CuNbO₃ [P2₁/c, No. 14], self-trapped hole | r²SCAN | trapping energy E_trap 0.27 eV | height of the level above the top of the valence band 0.74 eV | lattice deformation energy 0.47 eV
Lu(SeO₃)F [P2₁/m, No. 11], self-trapped hole | r²SCAN | trapping energy E_trap 0.58 eV | height of the level above the top of the valence band 1.59 eV | lattice deformation energy 1.01 eV | hopping barrier 0.12 eV
ScSiSe₃ [R3̄, No. 148], self-trapped hole | r²SCAN+rVV10 | trapping energy E_trap 0.15 eV | height of the level above the top of the valence band 0.47 eV | lattice deformation energy 0.32 eV
LaPdBi [F4̄3m, No. 216], self-trapped hole | r²SCAN+rVV10 (remark: no self-trapped carrier was found) | trapping energy E_trap 0.00 eV
Ag2InAlO4 [P-3m1], self-trapped electron | r²SCAN (remark: no self-trapped carrier was found) | trapping energy E_trap 0.00 eV
RbBaScSi₃O₉ [P2₁/c, No. 14], self-trapped hole | r²SCAN | trapping energy E_trap 1.05 eV | height of the level above the top of the valence band 2.46 eV | lattice deformation energy 1.41 eV | hopping barrier 0.53 eV
CaTiSiO5 [C2/c], self-trapped hole | r²SCAN | trapping energy E_trap 0.99 eV | height of the level above the top of the valence band 2.37 eV | lattice deformation energy 1.38 eV | hopping barrier 0.45 eV
In₂AlAs₃ [I4̄m2, No. 119], self-trapped electron | r²SCAN+rVV10 (remark: no self-trapped carrier was found) | trapping energy E_trap 0.00 eV
chalcopyrite CuAlS₂, self-trapped hole | r²SCAN (remark: no self-trapped carrier was found) | trapping energy E_trap 0.00 eV
BaSF [C2/m, No. 12], self-trapped hole | r²SCAN | trapping energy E_trap 0.57 eV | height of the level above the top of the valence band 1.28 eV | lattice deformation energy 0.71 eV | hopping barrier 0.11 eV
InAlO3 [P63/mmc], self-trapped electron | r²SCAN (remark: no self-trapped carrier was found) | trapping energy E_trap 0.00 eV
BaGa₂As₂ [P2₁/c, No. 14], self-trapped electron | r²SCAN+rVV10 (remark: no self-trapped carrier was found) | trapping energy E_trap 0.00 eV
InGa₂As₃ [Cc, No. 9], self-trapped hole | r²SCAN+rVV10 (remark: no self-trapped carrier was found) | trapping energy E_trap 0.00 eV
orthorhombic PbZrO₃, self-trapped electron | r²SCAN | trapping energy E_trap 0.04 eV | level position below the CBM 1.38 eV | lattice deformation energy 1.34 eV
GeSeS [P2₁/c, No. 14], self-trapped electron | r²SCAN+rVV10 (remark: no self-trapped carrier was found) | trapping energy E_trap 0.00 eV
Bi(BF₄)₃ [P6₃/m, No. 176], self-trapped hole | r²SCAN | trapping energy E_trap 2.18 eV | height of the level above the top of the valence band 4.99 eV | lattice deformation energy 2.81 eV
tetragonal DyNbO₄, self-trapped electron | r²SCAN | trapping energy E_trap 0.70 eV | level position below the CBM 1.63 eV | lattice deformation energy 0.93 eV | hopping barrier 0.27 eV
AgAlSiSe₄ [I4̄, No. 82], self-trapped electron | r²SCAN+rVV10 (remark: no self-trapped carrier was found) | trapping energy E_trap 0.00 eV
chalcopyrite ZnSiSb₂, self-trapped electron | r²SCAN+rVV10 (remark: no self-trapped carrier was found) | trapping energy E_trap 0.00 eV
Sr3GeO5 [P4/ncc], self-trapped electron | r²SCAN | trapping energy E_trap 0.43 eV | level position below the CBM 2.65 eV | lattice deformation energy 2.22 eV | hopping barrier 0.43 eV
alpha-PbO2-type GeO₂, self-trapped hole | r²SCAN | trapping energy E_trap 0.62 eV | height of the level above the top of the valence band 1.77 eV | lattice deformation energy 1.15 eV
BaIn₂O₄ [P2₁/c, No. 14], self-trapped hole | r²SCAN | trapping energy E_trap 0.39 eV | height of the level above the top of the valence band 1.35 eV | lattice deformation energy 0.96 eV | hopping barrier 0.28 eV
benitoite-type BaSi₄O₉, self-trapped electron | r²SCAN | trapping energy E_trap 0.03 eV | level position below the CBM 0.64 eV | lattice deformation energy 0.61 eV
K₃Au₃Sb₂ [R3̄m, No. 166], self-trapped electron | r²SCAN+rVV10 (remark: no self-trapped carrier was found) | trapping energy E_trap 0.00 eV